Q: What does PBE0-D3(BJ) on r²SCAN+rVV10 geometries give for the reaction Si-CH3 + HBr → Si-Br + CH4 of one molecule with one Si-CH3 bond in methylated silica glass (SiCOH) with equal numbers of methyl groups and Si atoms (simulation cell Si22C22O33H66) (at one 1.84 Å bond picked as typical, with the attacked Si bonded to O at 1.63, O at 1.63, O at 1.63 and C at 1.84 Å, and the leaving C to 3 H and 1 Si at angles of 111°, 111° and 111° to the bond) (remark: barely checked against measurements; the glass is a bond-switching model; probably about 0.2 eV too low, to judge by coupled cluster on molecules)?
A: The transition-state energy relative to the gas-phase molecule and pristine glass is 1.61 eV and the activation energy Ea from the lowest-energy pre-reaction state at the bond is 1.76 eV.

Task: estimate the PBE0-D3(BJ) on r²SCAN+rVV10 geometries result for the reaction Si-O + CH3OH → Si-OCH3 + H-O of one molecule with one Si-O bond in carbon-doped oxide (SiCOH) with one CH3 for every three Si (amorphous Si30C10O55H30 model) (at one 1.62 Å bond picked as typical, with the attacked Si bonded to 4 O, and the leaving O to 2 Si at an angle of 136° to the bond) (remark: barely checked against measurements; the glass is a bond-switching model; probably about 0.2 eV too low, to judge by coupled cluster on molecules; the highest of 2 saddles).
Answer: transition-state energy relative to the gas-phase molecule and pristine glass 1.60 eV and activation energy Ea from the lowest-energy pre-reaction state at the bond 1.54 eV

Q: What does r²SCAN+rVV10 give for the reaction La-O + NH3 → La-NH2 + H-O of one molecule with one La-O bond in non-crystalline La2Hf2O7 (at one 2.55 Å bond picked as typical, with the attacked La bonded to 8 O, and the leaving O to 1 Hf and 3 La at angles of 90°, 102° and 103° to the bond) (remark: barely checked against measurements; a learned potential made the glass; other bonds change too; probably about 0.2 eV too low, to judge by coupled cluster on molecules; the search is unsure in glasses with a metal; the energy may include a settling of the glass; a higher saddle may lie on the way)?
A: The transition-state energy relative to the gas-phase molecule and pristine glass is 1.61 eV.

Q: What does r²SCAN+rVV10 give for the reaction Al-O + HF → Al-F + H-O of one molecule with one Al-O bond in amorphous MgAl2O4 (lowest found in a search over such bonds) (remark: barely checked against measurements; a learned potential made the glass; probably about 0.2 eV too low, to judge by coupled cluster on molecules; the search is unsure in glasses with a metal; the molecule may have easier ways to react; the attacked bond doesn't fully break; a higher saddle may lie on the way)?
A: The transition-state energy relative to the gas-phase molecule and pristine glass is -0.50 eV.

Task: estimate the RPBE//r²SCAN+rVV10 result for the etch step (*Si)2SiBr2 + Cl(g) → (*Si)SiBr2Cl + *Si• (Cl• breaking the Si-Si back bond; once the site has reacted with 1 Br2) on Si(100)-(2×1), with one Br on each dimer atom (1.18 nm² cell) (remark: r2SCAN+rVV10 missed its lab check on barriers; includes the strain of a crowded layer; its electronic state is in doubt; one ligand starts as a bridge to another atom; other bonds change too; semilocal DFT tends to lower or remove radicals' barriers; without the halogen atom's spin-orbit coupling).
Answer: TS energy relative to separated reactants 0.27 eV

Q: What does PBE0-D3(BJ) on r²SCAN+rVV10 geometries give for the reaction Si-O + CH3OH → Si-OCH3 + H-O of one molecule with one Si-O bond in non-crystalline Si2N2O (at one 1.64 Å bond picked as typical, with the attacked Si bonded to 1 O and 3 N, and the leaving O to 2 Si at an angle of 128° to the bond) (remark: barely checked against measurements; a learned potential made the glass; probably about 0.2 eV too low, to judge by coupled cluster on molecules; the attacked bond doesn't fully break)?
A: The transition-state energy relative to the gas-phase molecule and pristine glass is 3.33 eV.

Task: estimate the PBE0-D3(BJ) on r²SCAN+rVV10 geometries result for the reaction In-O + H2 → In-H + H-O of one molecule with one In-O bond in amorphous In2O3 (at one 2.24 Å bond picked as typical, with the attacked In bonded to 6 O, and the leaving O to 4 In at angles of 97°, 99° and 111° to the bond) (remark: barely checked against measurements; a learned potential made the glass; probably about 0.2 eV too low, to judge by coupled cluster on molecules; the search is unsure in glasses with a metal; reducing the cations instead may be far more favourable).
Answer: transition-state energy relative to the gas-phase molecule and pristine glass 1.71 eV and activation energy Ea from the lowest-energy pre-reaction state at the bond 0.34 eV

Q: What does r²SCAN on r²SCAN+rVV10 geometries give for the reaction Si-H + H2S → Si-SH + H2 of one molecule with one Si-H bond in hydrogenated amorphous silicon, with 10% H (modelled as H12Si108) (at one 1.49 Å bond picked as typical, with the attacked Si bonded to 2 H and 2 Si, and the leaving H to 1 Si) (remark: barely checked against measurements; a learned potential made the glass; some cells of the glass have a lower form; probably about 0.2 eV too low, to judge by coupled cluster on molecules)?
A: The transition-state energy relative to the gas-phase molecule and pristine glass is 1.98 eV.